Simulation summary

CsHg2Cl2 in P4/mmm, no. 123 was studied in r2SCAN+rVV10, where its mean atomic volume equals 35.0 A^3/atom.
Within HSEsol, MgIn14TcO24 in P-1, no. 2 is found to have a mean atomic volume of 12.5 A^3/atom.